With r2SCAN+rVV10 with dielectric-dependent hybrid r2SCAN band edges, we obtain for AlAs(110) (F-43m) on a Ga2AsP(100) (P-4m2) [zincblende (110)] substrate, lattice match 3 (remark: this method missed its lab check) a valence offset (film less substrate) of -0.42 eV and a conduction offset (film less substrate) of -0.03 eV.